Calculated properties

When ZrMoS4 [Pm] (biaxially strained by +3% in the (001) plane) is calculated with rVV10, the calculated band gap is 0.00 eV.